First-principles data

## GaInN<sub>2</sub> (P3m1)
GFN1-xTB (tight binding) results
remark: without LO-TO splitting
top optical phonon: 466 cm-1

## SnGeSe2 (Pmc21), +2% uniaxial strain along [100]
LDA results
remark: doubtful
mean electron mass: 0.21 m_e